Calculated properties

formula, case, theory, remark, ETS relative to the separated reactants [eV], activation barrier relative to the adsorbed state [eV], "final-state energy with products adsorbed, relative to reactants at infinite separation [eV]", ΔE_rxn (separated reactants → separated products) [eV]
amorphous SiO2 surface with an OH density of 4.1 nm⁻², "reaction [C2F3O2]* + MoCl5 → Cl* + [C2F3O2]MoCl4 at a full inhibitor layer of CF3COOH (bound by CF3COOH + OH* → C2O2F3* + H2O; 3.4 per nm²), less one molecule per cell,, 1.45 nm² supercell", r2SCAN+rVV10, not checked against measurements; one patch of a glass that a learned potential made; the slab has a lower form, 1.27, 2.00, -0.12, 0.18